## ordered Cd0.875Zn0.125Se (P3m1, #156)
DFT (PBEsol) results
c13: 38.09 GPa
c33: 88.40 GPa
c44: 13.50 GPa
ν_H: 0.365
v_L (polycrystal): 3.621 km s⁻¹
polycrystalline transverse sound velocity: 1.671 km s⁻¹

## MgAgI3 (R-3)
DFT (PBEsol) results
c13: 4.89 GPa
c33: 11.34 GPa
c44: 2.64 GPa
ν_H: 0.299
v_L (polycrystal): 2.100 km s⁻¹
polycrystalline transverse sound velocity: 1.124 km s⁻¹

## Ba2CaSe3 (P-3m1, #164)
DFT (PBEsol) results
c13: 31.91 GPa
c33: 69.67 GPa
c44: 33.97 GPa
ν_H: 0.261
v_L (polycrystal): 3.985 km s⁻¹
polycrystalline transverse sound velocity: 2.267 km s⁻¹

## NaLiBe2P2 (P-3m1, #164)
DFT (PBEsol) results
c13: 15.83 GPa
c33: 53.68 GPa
c44: 24.71 GPa
ν_H: 0.193
v_L (polycrystal): 7.506 km s⁻¹
polycrystalline transverse sound velocity: 4.628 km s⁻¹

## HfPdIn2 (P4/mmm, #123)
DFT (PBEsol) results
c13: 108.2 GPa
c33: 146.1 GPa
c44: 76.90 GPa
directionally averaged bare plasma frequency: 4.898 eV
in-plane Drude plasma frequency: 4.734 eV
intraband plasma energy for polarisation parallel to the c axis: 5.210 eV

## CaLaSe2 (P4/mmm, #123)
DFT (r2SCAN) results
c13: 19.03 GPa
c33: 145.5 GPa
c44: 24.68 GPa
ν_H: 0.255
v_L (polycrystal): 4.688 km s⁻¹
polycrystalline transverse sound velocity: 2.690 km s⁻¹

## BaMgHfSe4 (P4/nbm, #125)
DFT (PBEsol) results
c13: 12.24 GPa
c33: 68.90 GPa
c44: 8.25 GPa
ν_H: 0.295
v_L (polycrystal): 2.879 km s⁻¹
polycrystalline transverse sound velocity: 1.552 km s⁻¹

## Ti2Pt2GeSi (R3m, #160)
DFT (PBEsol) results
c13: 113.0 GPa
c33: 294.1 GPa
c44: 60.97 GPa
ν_H: 0.325
v_L (polycrystal): 5.259 km s⁻¹
polycrystalline transverse sound velocity: 2.680 km s⁻¹

## NaRhS2 (P-3m1, #164)
DFT (PBEsol) results
c13: 41.78 GPa
c33: 96.79 GPa
c44: 28.61 GPa
ν_H: 0.283
v_L (polycrystal): 5.244 km s⁻¹
polycrystalline transverse sound velocity: 2.883 km s⁻¹

## ScBS3 (R-3c, #167)
DFT (PBEsol) results
c13: 55.71 GPa
c33: 84.85 GPa
c44: 35.42 GPa
ν_H: 0.315
v_L (polycrystal): 6.733 km s⁻¹
polycrystalline transverse sound velocity: 3.503 km s⁻¹

## Ir2ZnAl (P4/mmm)
DFT (PBEsol) results
c13: 180.6 GPa
c33: 358.9 GPa
c44: 139.0 GPa
ν_H: 0.290
v_L (polycrystal): 5.197 km s⁻¹
polycrystalline transverse sound velocity: 2.827 km s⁻¹

## MgBeGeSiAs4 (I-4, #82)
DFT (PBEsol) results
c13: 51.47 GPa
c33: 104.2 GPa
c44: 46.10 GPa
ν_H: 0.275
v_L (polycrystal): 5.262 km s⁻¹
polycrystalline transverse sound velocity: 2.932 km s⁻¹

## SrPdAuAg (I-4m2, #119)
DFT (PBEsol) results
c13: 72.12 GPa
c33: 123.6 GPa
c44: 28.00 GPa
directionally averaged bare plasma frequency: 5.009 eV
in-plane Drude plasma frequency: 5.046 eV
intraband plasma energy for polarisation parallel to the c axis: 4.934 eV

## In4AlAs5 (I-4m2)
DFT (r2SCAN) results
c13: 47.24 GPa
c33: 88.22 GPa
c44: 41.43 GPa
ν_H: 0.280
Vickers hardness (empirical model): 4.775 GPa
v_L (polycrystal): 4.439 km s⁻¹

## LaTi2InC (P4/mmm, #123)
DFT (PBEsol) results
c13: 33.91 GPa
c33: 201.6 GPa
c44: 30.40 GPa
largest local magnetic moment (spin contribution): 0.199 Bohr magnetons
ν_H: 0.281
v_L (polycrystal): 5.275 km s⁻¹

## ZrZnGa2 (P4/mmm, #123)
hybrid DFT (HSE06) results
c13: 60.97 GPa
c33: 222.1 GPa
c44: 69.00 GPa
ν_H: 0.225
v_L (polycrystal): 5.296 km s⁻¹
polycrystalline transverse sound velocity: 3.155 km s⁻¹

## Fe2Co3Pd (P4mm)
DFT (PBEsol) results
c13: 194.0 GPa
c33: 254.6 GPa
c44: 132.9 GPa
largest local magnetic moment (spin contribution): 2.790 Bohr magnetons
ν_H: 0.329
v_L (polycrystal): 5.851 km s⁻¹

## TiRhAl2 (P-6m2, #187)
DFT (LDA) results
c13: 114.9 GPa
c33: 276.3 GPa
c44: 100.9 GPa
ν_H: 0.277
v_L (polycrystal): 6.535 km s⁻¹
polycrystalline transverse sound velocity: 3.627 km s⁻¹

## TaPt2 (I4/mmm)
DFT (PBEsol) results
c13: 190.2 GPa
c33: 497.6 GPa
c44: 103.5 GPa
ν_H: 0.378

## MgPt2Ga (I4/mmm, #139)
DFT (PBEsol) results
c13: 135.1 GPa
c33: 229.7 GPa
c44: 76.78 GPa
directionally averaged bare plasma frequency: 6.867 eV
in-plane Drude plasma frequency: 5.265 eV
intraband plasma energy for polarisation parallel to the c axis: 9.275 eV

## Ga2AlAs3 (P31m)
DFT (PBEsol) results
c13: 31.76 GPa
c33: 151.8 GPa
c44: 33.15 GPa
ν_H: 0.257
Vickers hardness (empirical model): 6.174 GPa
v_L (polycrystal): 5.117 km s⁻¹

## ScRhIr2 (P4/mmm)
optB88-vdW results
c13: 182.9 GPa
c33: 312.4 GPa
c44: 149.6 GPa
ν_H: 0.293
v_L (polycrystal): 5.086 km s⁻¹
polycrystalline transverse sound velocity: 2.753 km s⁻¹

## Ga5P3As2 (R3m)
DFT (PBEsol) results
c13: 36.74 GPa
c33: 161.8 GPa
c44: 43.29 GPa
ν_H: 0.241
Vickers hardness (empirical model): 7.383 GPa
v_L (polycrystal): 5.551 km s⁻¹

## WIr2Ni (P4/mmm, #123)
hybrid DFT (HSE06) results
c13: 262.8 GPa
c33: 526.4 GPa
c44: 155.1 GPa
ν_H: 0.317
v_L (polycrystal): 5.282 km s⁻¹
polycrystalline transverse sound velocity: 2.733 km s⁻¹

## TiHfSb (I4mm, #107)
DFT (PBEsol) results
c13: 77.30 GPa
c33: 224.0 GPa
c44: 76.80 GPa
directionally averaged bare plasma frequency: 3.154 eV
in-plane Drude plasma frequency: 2.721 eV
intraband plasma energy for polarisation parallel to the c axis: 3.876 eV

## ordered Mg0.2Zn0.8S (I-4m2, #119)
DFT (PBEsol) results
c13: 61.52 GPa
c33: 100.2 GPa
c44: 39.40 GPa
ν_H: 0.323
v_L (polycrystal): 5.517 km s⁻¹
polycrystalline transverse sound velocity: 2.820 km s⁻¹

## Cs2AgRhCl6 (P-3m1, #164)
DFT (PBEsol) results
c13: 1.26 GPa
c33: 22.06 GPa
c44: 1.76 GPa
ν_H: 0.289
v_L (polycrystal): 2.043 km s⁻¹
polycrystalline transverse sound velocity: 1.112 km s⁻¹

## Ru2Ni (I4/mmm, #139)
hybrid DFT (HSE06) results
c13: 217.9 GPa
c33: 347.7 GPa
c44: 187.8 GPa
ν_H: 0.285
v_L (polycrystal): 6.312 km s⁻¹
polycrystalline transverse sound velocity: 3.460 km s⁻¹

## AgCuIn2S4 (I-42m)
DFT (r2SCAN) results
c13: 57.86 GPa
c33: 80.65 GPa
c44: 29.15 GPa
ν_H: 0.359
v_L (polycrystal): 4.444 km s⁻¹
polycrystalline transverse sound velocity: 2.084 km s⁻¹

## HgCd2Zn3Te6 (P3m1, #156)
DFT (PBEsol) results
c13: 29.39 GPa
c33: 82.32 GPa
c44: 15.31 GPa
ν_H: 0.326
v_L (polycrystal): 3.328 km s⁻¹
polycrystalline transverse sound velocity: 1.691 km s⁻¹

## TiNbGa2 (P4/mmm, #123)
DFT (PBEsol) results
c13: 124.3 GPa
c33: 202.0 GPa
c44: 113.8 GPa
directionally averaged bare plasma frequency: 5.097 eV
in-plane Drude plasma frequency: 5.001 eV
intraband plasma energy for polarisation parallel to the c axis: 5.285 eV

## MoNi (P4/mmm)
DFT (PBEsol) results
c13: 221.9 GPa
c33: 321.1 GPa
c44: 155.4 GPa
directionally averaged bare plasma frequency: 6.937 eV
in-plane Drude plasma frequency: 7.429 eV
intraband plasma energy for polarisation parallel to the c axis: 5.830 eV